Computed values

[r2SCAN+rVV10] polar orthorhombic Hf0.5Zr0.5O2(001) thin film (space group Pca2_1) with silicon-terminated WSi2(001) top and bottom electrodes shorted together, 8 cation planes thick, ordered alloy, tetragonal WSi2 strained to fit the film, abrupt single-domain model, polarization counted from cubic fluorite (remark: the same calculation in HSE06 missed its lab check): n-type Schottky barrier with polarisation pointing away from the interface = 1.53 eV, φ_Bn at the interface where P points from the film into the electrode = 2.13 eV, hole injection barrier at the electrode from which the polarization points away = 3.10 eV, Φ_p (P pointing toward the interface) = 2.50 eV
[LAK on r2SCAN geometries] amorphous InGaZnO4 (cooled at 3 K/ps), Ga atom (with a share of the trapped electrons; neighbours O at 1.88, 1.94 and 1.97 Å; nearest metal Zn at 2.44 Å; 1.76 Å from the defect) at an O vacancy (charge 0; the missing O was bonded to 1 In, 1 Ga and 2 Zn; nearest metals Zn at 1.7 Å, Ga at 1.8 Å, Zn at 2.3 Å, In at 2.4 Å and Zn at 2.9 Å) (remark: such values missed their lab check; a learned potential made the glass; the sign means little, as η is near 1): ⁷¹Ga quadrupolar coupling constant C_Q = 28.8 MHz, asymmetry parameter η of the electric field gradient tensor = 0.97